compound, symmetry, case, theory, remark, change in selenium 3d binding energy from its perfect-crystal value [eV]
2H-tungsten(IV) selenide, No. 194, "vacancy–H complex (Va_Se–H_i), 2H polytype, at the measured lattice, charge +1, atom: Se with 3 W at 2.51 to 2.53 Å, 4.2 Å from the defect", PBEsol ΔSCF on r2SCAN geometries, "such values missed their lab check, which had only other elements", 0.44